Computed values

When thermal ALD of Ru on Ru(0001) from Ru(cymene)(tmm), then (CH3)3CNH2 (doses: 10 Pa for 2 s then 100 Pa for 10 s, with 5 s purges, cymene: p-cymene, tmm: trimethylenemethane) is calculated with a mean-field microkinetic model on RPBE//rev-vdW-DF2 (worse than guessing on published processes) (remark: this model missed its lab check; the model has no sink for the precursor's carbon, so any that stays limits growth; no growth of Ru, with solid C favoured; that may be false, as this functional puts deposition too far uphill), the net Ru growth per cycle (300 °C) is 0.00 atoms/nm² and the net Ru growth per cycle (400 °C) is 0.00 atoms/nm².